DFT results

When a regular Ge-Ge bond with added N near the interface of GeO2 on Ge(001) (1.1 Å into the Ge from interface 1) is calculated with HISS (remark: one site in one model; shallow levels aren't counted; the defect moves or rebonds away from this site; a nearby site is lower; a lower state of another sort isn't counted; includes a wider rearrangement of the stack), the thermodynamically stable charge state with the Fermi level at the Ge valence band maximum is 1 e and the q at E_F = E_CBM of Ge is -1 e.